First-principles data

ScHf$_2$Ru$_3$ (P-3m1, No. 164) by r2SCAN meta-GGA => states at the Fermi level 0.27 per eV per atom
La2Rh3CuSn4 (P-4m2) by r2SCAN meta-GGA => states at the Fermi level 0.67 per eV per atom